| compound | space group | case | theory | remark | isotropic hyperfine parameter a for zirconium-91 [MHz] |
|---|---|---|---|---|---|
| ordered Hf0.5Zr0.5O2 | Pc | La–W defect pair (La_Zr–W_Hf), polar orthorhombic phase, Hf and Zr in alternate (001) planes, charge -2, spin 3/2, about C1 symmetry, nucleus: Zr with 7 O at 2.05 to 2.22 Å, 3.48 Å from the atom with the most spin | DD-PBE0 on HSE06 geometries | hardly checked against measurements for such a metal; the isotropic part is numerically unsure by about 3 MHz; the isotropic part lacks core polarization | -4.96 |
| monoclinic ZrO2 | P21/c | Mg on Zr's site next to a vacancy of O, charge +1, spin 1/2, on the O site with 3 Zr at a mean 2.09 Å, about C1 symmetry, nucleus: Zr with 7 O at 2.09 to 2.34 Å, 3.9 Å from the atom with the most spin | DD-PBE0 on HSE06 geometries | this charge is never the stable one; the isotropic part is numerically unsure by about 3 MHz; the isotropic part lacks core polarization | 1.19 |